Calculated properties

Ta5Mn4Fe [P4/mmm]; r²SCAN; density of states within about 0.2 eV of the Fermi level: 0.354 states/eV per atom; spin polarisation near the Fermi level: 47.40 %; shear modulus (Hill average): 117.2 GPa; Young's modulus (Hill average): 303.3 GPa; elastic constant C11: 467.3 GPa; elastic constant C12: 134.0 GPa
W3Mo2Ge2Si8 [C2/m], (110) surface, 7.8 Å film; HSE06; calculated band gap: 0.00 eV
hexagonal Zr2N2Se (10-11) [P6_3/mmc], film 6.1 angstroms in thickness; r²SCAN; ionization energy: 5.99 eV
BaMg2Ge2 [I4/mmm], Sn substituting for Mg, 1 in 10; MS2; density of states within about 0.4 eV of the Fermi level: 0.371 states/eV per atom
tetragonal Nb6VPd (1 0 0) [I4/mmm], film 6.9 angstroms in thickness; SG4 (remark: doubtful: it includes the strain energy of another functional's geometry); surface energy: 2.48 J/m²
tetragonal YIrSi3 [I4mm], Ge(Si) center (5-fold site), site fraction 1/15; r²SCAN; substitution energy: 0.31 eV
YbAl2Ge2, (0001)-cut slab, thickness t ≈ 14 Å; HSE06; calculated band gap: 0.00 eV
tetragonal HfTi2C2N [I4mm], neutral H(i) center, calculated in a cell of 30 atoms; AM05; density of states within about 0.4 eV of the Fermi level: 0.276 states/eV per atom
monoclinic Cd5HgO6 (0 1 0) [C2/m], film 5.0 angstroms in thickness; HSE06; work function: 4.68 eV
tetragonal MgTi2O4 [I4_1/amd]; PBEsol+DMFT; largest lasting moment of a d shell in the paramagnet: 0.402 μB; largest instantaneous moment of a d shell: 1.347 μB
orthorhombic NiAg8In5 [Amm2]; GGA-PBEsol; bulk modulus: 98 GPa
orthorhombic NiAu2CuSn2 (1 0 0) [Immm], film 7.9 angstroms in thickness; SCAN+rVV10 (remark: doubtful: it includes the strain energy of another functional's geometry); surface energy: 1.13 J/m²